scalar-relativistic Hartree-Fock gives a free pair of neutral oxygen and iodine atoms (lowest electronic state found, head-on collision, vs. center-of-mass energy) (remark: not checked against measurements) a r$_{min}$(E = 1000 eV) of 0.4756 Å and a r$_{min}$(E = 3000 eV) of 0.3076 Å.
scalar-relativistic LDA gives a free pair of neutral ruthenium and iodine atoms (lowest electronic state found, head-on collision, vs. center-of-mass energy) (remark: not checked against measurements) a r$_{min}$(E = 1 eV) of 1.885 Å, a r$_{min}$(E = 3 eV) of 1.822 Å, a r$_{min}$(E = 10 eV) of 1.679 Å, a r$_{min}$(E = 30 eV) of 1.481 Å, a r$_{min}$(E = 100 eV) of 1.221 Å and a r$_{min}$(E = 300 eV) of 0.968 Å.